Within r²SCAN+rVV10, monoclinic (P21/c) Hf0.5Zr0.5O2 with Ge on 6.25% of the cation sites (clamped to the polar phase's (111) plane at -2% biaxial strain, in its own lowest orientation, one quasi-random Hf15Zr15Ge2O64 cell) (remark: the monoclinic phase is strongly distorted) is found to have an average Bader charge of Ge of 2.53 e, an average Bader charge of Hf of 2.72 e, an average Bader charge of Zr of 2.69 e and an average Bader charge of O of -1.35 e.
Within r²SCAN+rVV10, antipolar orthorhombic (Pbca) ZrO2 with Ge on 12.5% of the cation sites, with the dopants clustered on neighbouring sites (stress-free, Zr28Ge4O64 cell) is found to have an average Bader charge of Ge of 2.50 e, an average Bader charge of Zr of 2.69 e and an average Bader charge of O of -1.33 e.
Within r²SCAN+rVV10, Pca2₁ ZrO2 with 6.25% Ge on the cation sites ((111) film at +1% biaxial strain, one quasi-random Zr30Ge2O64 cell) is found to have an average Bader charge of Ge of 2.52 e, an average Bader charge of Zr of 2.69 e and an average Bader charge of O of -1.34 e.